Computed values

Calculations on a C atom (in a molecule with no bond to the surface; bonded to 2 H and 2 C; C-C 1.52 to 1.53 Å) of intact adsorbed BuPO3H2 on (101) face of alpha-cristobalite SiO2 carrying 4.9 hydroxyls per square nanometre as single silanols (adsorbate coverage of 0.61 per nm²) with PBEsol ΔSCF on r2SCAN+rVV10 geometries (remark: its lab check passed, but had no case like this) yield an EB(C 1s) (adsorbate-free surface E_vac = 0, calibrated to one experimental line) of 290.36 eV. With PBEsol ΔSCF on r2SCAN+rVV10 geometries, we obtain for a C atom (in CH3; bonded to 3 H, and to Si of the surface) of reacted SiMe3(OMe) (split into C3H9OSi (on Si) and CH3 (on Si)) on unpassivated silicon (100) in the p(2×2) tilted-dimer structure (adsorbate coverage of 0.85 per nm²) (remark: its lab check passed, but had no case like this; other products may be lower) an EB(C 1s) (adsorbate-free surface E_vac = 0, calibrated to one experimental line) of 288.87 eV.